First-principles data

crystal  case  method  remark  charge transition level above the a-InGaZnO4 VBM for 0 → -1, at the fixed geometry of the initial charge state [eV]  energy gained by relaxing the defect in charge state -1 from the geometry of charge state 0 [eV]  charge transition level above the a-InGaZnO4 VBM for -1 → 0, at the fixed geometry of the initial charge state [eV]  energy gained by relaxing the defect in charge state 0 from the geometry of charge state -1 [eV]  configuration-coordinate difference ΔQ between the 0 and -1 charge states [amu^½ Å]
In_Si point defect close to the interface of amorphous SiO2 on amorphous InGaZnO4  site in the amorphous SiO2 film, 2.1 Å off interface 1, CN = 4 (O)  HSE06  one site in one model; a metastable level; includes a wider rearrangement of the stack; this method missed its lab check; includes rebonding  3.32  2.01  0.09  1.21  19.5
Zn on Al's site near the interface of amorphous Al2O3 on amorphous InGaZnO4  1.3 Å into the amorphous Al2O3 from interface 2, at a site bonded to 4 O  HSE06  one site in one model; the glass itself may hold the carrier; this method missed its lab check  2.29  1.31  0.28  0.70  4.0